DFT results

formula, functional, shortest C–Cu bond length between adsorbate and surface [Å], shortest O–Cu bond length between adsorbate and surface [Å], longest oxygen-carbon bond length in the adsorbate [Å], longest carbon-carbon bond length in the adsorbate [Å], longest carbon-fluorine bond length in the adsorbate [Å]
CF3C(O)CC(CF)O adsorbed on Cu(111), rev-vdW-DF2, 1.99, 2.04, 1.33, 1.54, 1.37